First-principles data

[PBEsol] TiAg2BaSe4 (I222), (010) face, 11.2 Å slab: conduction band minimum below the vacuum level = 4.79 eV
[HSE06@PBE] AlGaTe2, sheet: conduction band minimum below the vacuum level = 3.38 eV
[PBE] YKS2 (R-3m), (11-20) face, 4.1 Å slab: conduction band minimum below the vacuum level = 2.31 eV
[r2SCAN] B1 yttrium nitride, (110) face, 10.3 Å slab: conduction band minimum below the vacuum level = 2.01 eV
[HSE06@PBE] antimony selenide (Pnma), two-dimensional (2D) nanosheet, 4-layer: conduction band minimum below the vacuum level = 4.05 eV [expt.: Sb2Se3 (Pnma): electron affinity 4.15 eV]
[RPBE+D3] Bi2Sb2Se2STe3, two-dimensional (2D) nanosheet (remark: doubtful): conduction band minimum below the vacuum level = 4.49 eV
[HSE06@PBE] antifluorite magnesium silicide, (111) face, 14.6 Å slab: conduction band minimum below the vacuum level = 2.63 eV
[PBE0@PBE] beta-NaFeO2-type lithium thiogallate, (010) face, 11.8 Å slab: conduction band minimum below the vacuum level = 2.72 eV